Calculations on the exchange reaction ScBr3(g) + SiH(CH3)3(g) → ScHBr2(g) + SiBr(CH3)3(g) with ωB97X-D3(BJ) yield a length of the newly formed Sc–H bond in the first product of 1.78 Å, a Mayer bond order (MBO) of the newly formed Sc–H bond in the first product of 0.97, a Hirshfeld stockholder charge on the first product's scandium atom of 0.65 e, a d(Si–Br) of the new bond in the second product of 2.24 Å, a Si-Br Mayer BO (bond formed, product 2) of 1.06 and a q(Si) (Hirshfeld, second product) of 0.37 e.